Task: estimate the GGA-PBEsol result for monoclinic Ta4Ru2N3 (No. 12).
Answer: mean distance from the Ru site to its 3 nearest neighbours 2.158 Å